Simulation summary

Task: estimate the HSE06 result for Ga2In2Au7 (No. 12).
Answer: density of states within about 0.4 eV of the Fermi energy 0.242 states/eV per atom

Task: estimate the HSE06 result for Co2TaB4(001) (No. 71) (6.2 Å thick film).
Answer: work function 5.29 eV

Q: What does r2SCAN give for a neutral Mg vacancy (6-fold site) in Mg3Ni4P4 (C2/m) (33-atom cell)?
A: The density of states within about 0.4 eV of the Fermi energy is 0.407 states/eV per atom.

Task: estimate the HSE06+D3 result for a nanosheet of GaAgP2Se6 (No. 163) (1-layer slab).
Answer: calculated minimum direct band gap 2.032 eV
As measured, bulk GaAgP2Se6 (α, orthorhombic, Pbca) has a band gap of 2.6 eV.